DFT results

Formula, Symmetry, Case, Functional, Remark, Result
adsorbate-free NiAl(110), -, "ordered monolayer of the carboxylic acid C8H8O2 (R-COOH → RCOO* + ½ H2, R = benzyl), 4.33 × 10¹⁴ molecules/cm², 2 per cell", BEEF-vdW on rev-vdW-DF2 geometries, not checked against measurements, "per-molecule reaction energy ΔE_r (from the uncoated surface and gaseous reactant, ΔE_r < 0 favorable) -1.57 eV; bare-surface work function Φ_0 4.89 eV"
interstitial F diffusion along the Σ3 (111)[1-10] symmetric tilt boundary of CsCl-type RuAl, -, -, r²SCAN, not checked against measurements, defect segregation energy with respect to bulk RuAl (negative = bound) -2.39 eV
adsorbate-free Al(111), -, "band of the antisymmetric Si-C stretch of CH3 bonded to Si (mixed with the rock of CH3 bonded to Si; 2 modes per cell) at the reacting site after the step SiMe3(NMe2) → SiMe3* + NMe2*, A_cell = 1.1 nm²", r2SCAN+rVV10, the product may have lower forms, average bond length for the stretching mode 1.884 Å; bond-projected interatomic force constant in Cartesian coordinates 13.3 eV/Å²; relative weight of the specified vibration in the band 54 %
tetragonal (P42/nmc) Hf0.5Zr0.5O2 with N on 3.12% of the anion sites and compensating vacancies on 1.56% of the O sites, -, "clamped to the polar phase's (001) plane at 0% biaxial strain, in its own lowest orientation, one quasi-random Hf16Zr16O61N2 cell", r2SCAN+rVV10, this method missed its lab check, relative energy (polar Pca2_1 film = 0) 35.0 meV per formula unit
"In-Ga-Zn oxide (amorphous, 2:1:1 metal atomic ratio)", -, "H atom (neighbours In at 1.78 Å (which has 3 O), In at 2.12 Å (5 O); nearest O at 2.61 and 2.70 Å) at an O vacancy with one H 2.3 Å away (charge 0; as H on metal; the missing O was bonded to 4 In; the metals nearest to the vacant site are In at 1.9 Å, In at 2.3 Å, In at 2.6 Å, In at 2.8 Å and In at 3.5 Å)", LAK on r2SCAN geometries, a learned potential made the glass; this form is never the stable one in HSE06, s contribution to the local spin moment in the PAW sphere 0.010 electrons
RhAl, Pm-3m, "dissolved Ti, rich limits set by the pure elements or spontaneous vacancies, ignoring other compounds", r²SCAN, this method missed its lab check, "equilibrium activation energy for diffusion by the Al vacancy mechanism, relative to its most stable site (Rh-rich limit) 2.75 eV; equilibrium E_a for Al-vacancy-assisted diffusion from the ground-state site, Al-rich 4.53 eV"
alpha-Al2O3, R-3c, "Zn on Al's site next to Zn on Al's site, charge +1, spin 3/2, about C1 symmetry, nucleus: Zn with 6 O at 1.92 to 2.14 Å, part of the defect, 2.05 Å from the atom with the most spin", PBEsol on HSE06 geometries, the ground state is unsure; the isotropic part lacks core polarization, isotropic part of the zinc-67 hyperfine coupling -15.7 MHz; b(⁶⁷Zn) (hyperfine convention A∥ = a + 2b) 1.96 MHz
bcc Nb, -, "Nb-vacancy-assisted migration of Nb-site Sn, path: the lowest for long-range travel", PBEsol, a rival form or path lies close; an unconfirmed saddle; this method missed its lab check, "lowest eigenvalue of the saddle-point elastic dipole tensor relative to the orientation-averaged ground state (positive for lattice expansion) -3.3 eV; middle eigenvalue of ΔP = P_saddle − ⟨P_ground state⟩, with ⟨ ⟩ the average over orientations (positive for lattice expansion) 1.6 eV; largest eigenvalue of ΔP_ij = P_ij(saddle) − ⟨P_ij(ground state)⟩ averaged over orientations (positive for lattice expansion) 3.5 eV"
pristine MgO (100) facet, -, "Cl atom (bonded to Mg of the surface) of the adsorbed product of the step TiCl4 → TiCl3* + Cl*, adsorbed at a surface density of 0.71 × 10¹⁴ per cm²", HSE06 ΔSCF on r2SCAN+rVV10 geometries, "its lab check passed, but had no case like this; the product may have lower forms", "Cl 2p3/2 binding energy (referenced to the vacuum level of the adsorbate-free surface, calibrated to one measured line) 200.78 eV"
Ta3N5, Cmcm, "Re on Ta's site, on the 8f site with 6 N neighbours at a mean 2.09 Å", HSE06, -, "PL FWHM (300 K, hole capture, initial charge +1) 0.51 eV"
one Ga atom on free-standing monolayer 1H-MoSe2 with one Mo vacancy, -, "where it lands, in a periodic sheet of 80 atoms", r2SCAN+rVV10, -, "absolute HOMO level on the vacuum scale, atom side -5.44 eV; lowest unoccupied eigenvalue aligned to the electrostatic vacuum potential on the atom's side -4.88 eV"
HCO adsorbed on Rh(111) already carrying 11.9 F adatoms per square nanometre, -, lateral cell area: 1.01 nm², rev-vdW-DF2, an adsorbed state may be short-lived, "shortest C-Rh distance (adsorbate C, surface Rh) 1.98 Å; shortest O-Rh distance (adsorbate O, surface Rh) 2.14 Å; C–H bond length in the adsorbate 1.11 Å; C–O bond length in the adsorbate 1.22 Å"
w-AlN, -, "point defect Tc_Al, charge -1, spin 5/2, about C3v symmetry, nucleus: Tc with 4 N at 2.14 to 2.15 Å, part of the defect and with the most spin", HSE06, -, site spin magnetisation (Voronoi-cell integration) 3.782 electrons; atomic s spin population ρ_s (PAW sphere) 0.016 electrons; p contribution to the site's PAW-sphere spin magnetisation 0.063 electrons; d-orbital spin population in the atom's PAW sphere 3.163 electrons; f-orbital spin population in the atom's PAW sphere 0.001 electrons
4H-SiC, "P63mc, hexagonal", "O_i–Al_Si pair, lowest-energy structure taken separately for each charge", r²SCAN, not checked against measurements, "algebraically smallest eigenvalue of P_ij, the elastic dipole tensor, in the 0 charge state (positive if the crystal expands) 12.4 eV; intermediate eigenvalue of the elastic dipole tensor in charge state 0 (positive for lattice expansion) 12.7 eV; largest eigenvalue of the defect force-dipole tensor at charge 0 (positive when the defect expands the lattice) 30.5 eV"
"Ru(0001) + 1/4 ML O (hcp hollows, 2×2)", -, "band of the C-C stretch of CH3 bonded to C (mixed with the skeletal bend at C bonded to three C and Pt; skeletal bend at Pt bonded to seven C and two Ru; one mode per cell) at the reacting site after the step Pt(MeCp)Me3 → Pt(MeCp)Me2* + Me*, A_cell = 1.0 nm²", PBEsol, not checked against measurements; the product may have lower forms, out-of-plane IR intensity per cell 0.1 km/mol
an extra He atom in amorphous Ti35Si22N43, -, "mean over cells, most stable site half filled in equilibrium with ideal He gas", RPBE on rescaled r2SCAN geometries, "not checked against measurements; the glass itself settled at a site, which makes this unsure; a most stable site has a host atom moved to another place, and a lower one may have been missed; leaves out a cell whose lowest site has an imaginary mode; a learned potential made the glass", log₁₀ P (gas pressure P in bar) at 25 °C 18.1; log₁₀ P (gas pressure P in bar) at 100 °C 15.6; log₁₀ P (gas pressure P in bar) at 400 °C 11.2
amorphous Ga-Zn oxide (Ga:Zn = 1:2), -, "O atom (bonded to 4 Zn; 3.19 Å from the defect) at an O vacancy (charge 0; the missing O was bonded to 1 Ga and 2 Zn; nearest metals Ga at 1.5 Å, Zn at 1.5 Å, Zn at 1.9 Å, Ga at 3.0 Å and Zn at 3.3 Å)", LAK on r2SCAN geometries, such values missed their lab check; a learned potential made the glass, ¹⁷O quadrupolar coupling constant C_Q 0.47 MHz
monoclinic Ga2O3, -, "H_i–Zn_Ga pair, charge +1, spin 1/2, on the Ga site with 4 O at a mean 1.84 Å, about C1 symmetry, nucleus: Zn with 4 O at 1.84 to 2.04 Å, part of the defect, 2.01 Å from the atom with the most spin", PBEsol on HSE06 geometries, -, ⁶⁷Zn quadrupolar coupling constant C_Q -32.3 MHz; site spin magnetisation (Voronoi-cell integration) 0.015 electrons
amorphous Si3N4 surface with 4.3 NH2 and 4.3 NH groups per nm², -, "C atom (in C5HF6O2, which has no bond to the surface; bonded to O and 2 C; one of 2 alike) of reacted hexafluoroacetylacetone (enol) (split into C5HF6O2 (with no bond to the surface) and H (on N)), adsorbed at a surface density of 0.86 × 10¹⁴ per cm²", r2SCAN ΔSCF on r2SCAN+rVV10 geometries, "not checked against measurements; one small patch, and a learned potential made the glass; the surface is metastable, as it has a lower form; other products may be lower", "initial-state part of the C 1s shift (relative to C bonded to O and 2 C in gaseous Hhfac, a mean over 2 such atoms) -2.14 eV"
Co, "P63/mmc, hexagonal", "constant hydrostatic P = 8 GPa, tension ∥ [0001], other σ_ij relaxed, σ and ε referenced to the state under P alone", PBEsol, past the first instability in PBEsol, total magnetization per 2-atom cell under 12.5% tensile strain 3.29 Bohr magnetons; total magnetization per 2-atom cell under 15% tensile strain 3.32 Bohr magnetons; total magnetization per 2-atom cell under 17.5% tensile strain 3.36 Bohr magnetons; total magnetization per 2-atom cell under 20% tensile strain 3.38 Bohr magnetons; total magnetization per 2-atom cell under 22.5% tensile strain 3.41 Bohr magnetons; total magnetization per 2-atom cell under 25% tensile strain 3.43 Bohr magnetons
V_O–S complex near the a-HfO2/a-In2O3 interface, -, "d_int = 2.0 Å (in a-HfO2, from interface #1)", r²SCAN, one site in one model; includes a wider rearrangement of the stack; the same calculation in HSE06 missed its lab check, "ε(+6/+2) − E_VBM, a-In2O3 1.10 eV"
a shorted capacitor of polar (Pca21) HfO2 (001) between W(110) electrodes, -, "8 cation planes thick, bcc W strained to fit the film, abrupt single-domain model, polarization counted from cubic fluorite, with 1/2 H added for each outermost cation at its top interface, polarized toward the top interface, at the interface that the polarization points away from", r2SCAN+rVV10, not checked against measurements, "interfacial O–W contact density (O in the film, W in the electrode) 19.1 per nm²; minimum distance between O in the film and W in the electrode 2.06 Å; average O–W contact length (O in the film, W in the electrode) 2.18 Å; interfacial Hf–W contact density (Hf in the film, W in the electrode) 28.0 per nm²; minimum distance between Hf in the film and W in the electrode 2.93 Å; average Hf–W contact length (Hf in the film, W in the electrode) 3.43 Å"
an O vacancy near the interface of SiO2 on relaxed Si0.5Ge0.5(001), -, "0.1 Å into the Si0.5Ge0.5 from interface 1, total charge 0, reaction: Si-Si + H2 → Si-H + H-Si", r²SCAN, one path at one site in one model; not checked against measurements, "E_a,rev 1.73 eV"
α-quartz SiO2, "P3221, trigonal", "V_O–Zr_Si pair, N↑ − N↓ equivalent to 0 μB at q = +2 and 1 μB at q = +1, higher-lying local minimum at q = +1", DD-r2SCAN, it has rearranged away from the named sites; one charge is never the lowest (negative U); an unsure charge correction, (+2/+1) level relative to the valence band maximum 6.15 eV; (+2/+1) level's depth below the conduction band minimum 4.44 eV